DFT results

r2SCAN predicts that an O atom (bonded to 1 In and 3 Zn at 1.93 to 2.16 Å) in melt-quenched amorphous InGaZnO$_4$ (quench rate 270 K/ps) (defect-free, quenched sample 1) (remark: such values missed their lab check; a learned potential made the glass) has a C_Q(¹⁷O) of -1.07 MHz and an electric-field-gradient (EFG) asymmetry η of 0.56.